compound  system  theory  remark  core-level Ti 2p3/2 binding energy (from the Fermi level, calibrated to one measured line) [eV]
bare TiN(100) surface  Ti atom (bonded to 4 Cl, and to N of the surface) of intact adsorbed TiCl4, coverage 0.86 per nm²  PBEsol ΔSCF on r2SCAN+rVV10 geometries  its lab check passed, but had no case like this; its calibration, in a metal, may not carry over; less sure for a transition metal in a compound  454.84